DFT results

compound & space group & expt. & method & remark & bulk modulus [GPa] \\
\hline
Cs2TaBr6 & Fm-3m & - & PBEsol & - & 12 \\
W$_2$Ga$_2$Al$_7$ & C2/m, #12 & - & PBEsol & - & 120 \\
Al5PNAsSb2 & Cm & - & SevenNet-0 (machine-learned potential) & - & 68 \\
Cd$_6$Te$_4$SSe & Cm, #8 & - & Stillinger-Weber (force field) & - & 46 \\
V$_5$CrC$_4$ & Cm, #8 & - & PET-OMat-S (machine-learned potential) & - & 264 \\
Ag$_7$Cu$_2$ & C2/m, #12 & - & EAM (force field) & - & 110 \\
Hf5ZrVSb2 & Amm2 & - & r2SCAN & - & 117 \\
C$_4$N$_2$H$_{12}$Cl & P2$_1$/c, #14 & - & r2SCAN & - & 13 \\
NaLi$_3$Ti$_4$Ir$_4$Sn$_4$ & P-43m, #215 & - & MACE-MPA-0 (machine-learned potential) & - & 153 \\
La$_3$CoGa$_3$Sn$_2$ & P-62m, #189 & - & PBEsol & - & 68 \\
Mg$_2$LaCo$_9$ & R-3m, #166 & - & PET-OMat-S (machine-learned potential) & doubtful: the cell is unstable against strain in DFT & 111 \\
MnCo$_4$Ge$_6$ & I-42m, #121 & - & PET-OMat-S (machine-learned potential) & - & 144 \\
Co2Pt6Ni & Fmmm & - & PBEsol & - & 265 \\
Nb$_3$VGa$_2$C$_2$ & P3m1, #156 & - & PBEsol & - & 190 \\
VSi$_2$O$_6$ & C2/c, #15 & - & CHGNet 0.3.0 (machine-learned potential) & - & 73 \\
MoPt$_5$Cu$_4$ & P4/mmm, #123 & - & PET-OMAD-S (machine-learned potential) & - & 211 \\
Mg$_3$Ta$_2$TiOs$_6$ & Cmmm, #65 & - & r2SCAN & - & 204 \\
SnS$_2$ (stannic sulfide) & P4$_2$/nmc, #137 & SnS2 (P-3m1): bulk modulus = 27.9 GPa & rVV10 & - & 31 \\
In$_5$SbP$_2$S$_3$ & Pmm2, #25 & - & PET-OMat-S (machine-learned potential) & - & 31 \\
FePd$_3$Ni$_2$ & P2/m, #10 & - & SevenNet-l3i5 (machine-learned potential) & - & 169 \\
HgAl$_2$Te$_2$Se$_2$ & P1, #1 & - & PET-OMAD-S (machine-learned potential) & - & 31 \\
cubic BaSnO3 & Pm-3m & bulk modulus = 146 GPa (cubic, ceramic) & PBEsol & - & 151 \\
TaFeB$_4$ & P6/mmm, #191 & - & PBEsol & - & 323 \\
TiTaMoRh & F-43m & - & PBEsol & - & 232 \\